Calculated properties

| crystal | space group | system | method | remark | result |
|---|---|---|---|---|---|
| β-moly disilicide | - | uniaxial strain ε = -1.5% along [11-20] | TPSS | doubtful: the gap is so narrow that the bands may be crossed or inverted | theoretical band gap 0.08 eV |
| tetragonal Sr2ZrTiN4 | P4mm | - | PET-MAD-S 1.6 (machine-learned potential) | - | bulk modulus B 116 GPa |
| monoclinic C16H10ZnN4S4 | C2 | biaxially strained by -1% in the (010) plane | r2SCAN+D3(BJ)-ATM | - | harmonic mean of the directional hole effective masses 4.072 m₀; energy difference ΔE with respect to the unstrained lattice 0.115 meV atom⁻¹; average in-plane normal stress (+ tensile, − compressive) -0.175 GPa |
| trigonal La2SiBr2 | P-3m1 | - | r2SCAN+D3(BJ) | - | bulk modulus B 26 GPa |